Simulation summary

Compound  Space group  Functional  Result
Na2CeUCl8  P2/m  r²SCAN+U shifted to the HSE06 gap  calculated energy difference ΔE (absorption onset minus band gap) 0.00 eV; photon energy at which the direct absorption coefficient reaches 10 μm⁻¹ 4.93 eV; α_dir(589 nm) 0.00 per μm; ideal solar cell efficiency for a 0.5 μm thick absorber with direct absorption only 3.4 %
Na2LiNiCl6  P1  r²SCAN+U shifted to the HSE06 gap  calculated energy difference ΔE (absorption onset minus band gap) 0.10 eV; photon energy at which the direct absorption coefficient reaches 10 μm⁻¹ 1.40 eV; ideal solar cell efficiency for a 0.5 μm thick absorber with direct absorption only 29.8 %